Calculated properties

When the gas-phase dissociative electron attachment e⁻ + FeCpCl(CO) → FeCpCl⁻ + CO is calculated with B2GP-PLYP-D3(BJ)//ωB97X-D3(BJ) (remark: not checked against measurements; a ground state's spin is unsure), the thermochemical threshold Eth(0 K) is -0.97 eV.
We ran scalar-relativistic r2SCAN on an isolated pair of neutral Mn and Lu atoms (lowest electronic state found, spin-unrestricted) and found that its Nα − Nβ at R = 1.3 Å is 0.00, its Nα − Nβ at R = 1.4 Å is 0.00, its Nα − Nβ at R = 1.5 Å is 2 and its Nα − Nβ at R = 1.6 Å is 2.
When gaseous RuCl2 is calculated with ωB97M-V//PBE0-D3(BJ) (remark: spin-orbit coupling is treated only roughly), the energy of the broken-symmetry triplet relative to the quintet is 76.1 kJ/mol.
When a substitutional Ru atom in the top layer of Nb(110) is calculated with r2SCAN+rVV10 on rescaled rev-vdW-DF2 geometries (remark: the same calculation in rev-vdW-DF2 missed its lab check on pure metals), the Ru-for-Nb substitution energy vs. solid ruthenium and niobium is -0.75 eV and the energy change on moving the impurity to this site from an equivalent site 4.6 Å below the surface is 0.46 eV.
When a C atom (bonded to 2 H and 2 C) of intact adsorbed EtCOOH on adsorbate-free Cu(111) (surface coverage 1.14 nm⁻²) is calculated with PBEsol ΔSCF on r2SCAN+rVV10 geometries (remark: not checked against measurements; the hole is probably overscreened in this small cell; a charge-transfer final state, so the main line may lie higher), the core-level C 1s binding-energy shift (relative to C bonded to 2 H and 2 C in gaseous EtCOOH, after adding the adsorbate-free surface's work function) is -0.40 eV.
We ran PBE0-D3(BJ) on gaseous [TiH4]2 and found that its shortest center-to-ligand Ti-H distance is 1.691 angstrom, its maximum Ti-H distance between the central atom and its ligands is 1.883 angstrom, its IAO partial charge of the central Ti atom is 1.06 e, its Bader charge of the central Ti atom is 1.85 e and its through-space distance between the two central atoms is 2.745 angstrom.
We ran GGA-PBEsol on randomly placed Si vacancies in RuSi (Pm-3m) (2.8 per 100 lattice sites, or 6% of the Si sites) and found that its mass per unit volume is 8.68 g/cm^3 and its (V − V_perfect)/V_perfect at equal number of lattice sites (uncertainty ≥ 0.5 pp) is -1.4 %.
We ran transition-state theory on r2SCAN+rVV10 (no better than guessing on published processes) on the initial uptake of trimethylaluminium after the inhibitor acetic acid (100 Pa; a full layer wherever it stays) on bare Cu(111) versus amorphous Al2O3 with 7.2 OH per nm² (precursor at 10 Pa) (remark: this method missed its lab check on sticking probabilities; first steps on ideal surfaces, not a film's selectivity; one patch of a glass that a learned potential made; the limits are for a further step that takes 1 s or no time; the slab has a lower form; this approach missed its lab check on selectivity; uptake on Al2O3 is rough; uptake on Cu(111) is rough) and found that its lower bound on log10(r_uptake on Cu(111) / r_uptake on Al2O3) at 150 °C is -3.1 and its upper estimate of log10 of the uptake rate on Cu(111) relative to Al2O3 at 150 °C is 2.6.
We ran RPBE at r2SCAN's lattice on the O-B pair (O_{C}–B_{C}) in 4H-carborundum (4H polytype, charge +1, Cs symmetry, local vibrational mode: the only one, mainly a stretch of Si-B) (remark: may lie within the host's longitudinal optical band) and found that its mode frequency (harmonic) is 967 cm^-1.
When an O atom (bonded to 3 Zn at 1.85 to 1.95 Å) in amorphous Ga-Zn oxide (Ga:Zn = 1:5) (defect-free, quenched sample 1) is calculated with LAK on r2SCAN geometries (remark: such values missed their lab check; a learned potential made the glass), the ¹⁷O quadrupolar coupling constant C_Q is 4.44 MHz.
We ran rev-vdW-DF2 on the dissociation of adsorbed SiH2Br into adsorbed SiHBr and H on W(110) and found that its Si-H bond length in the transition state (breaking bond) is 2.18 angstrom, its magnitude of the TS imaginary frequency with the slab atoms held fixed is 437 cm^-1 and its net QTAIM charge on the adsorbate in the transition state is -0.64 e.
When a substitutional Ru impurity (Ru_{Ge}) in germanium-I (lowest-energy configuration for each charge state) is calculated with HSE06, the isotropic elastic dipole in charge state 0 (positive for lattice expansion) is -2.1 eV.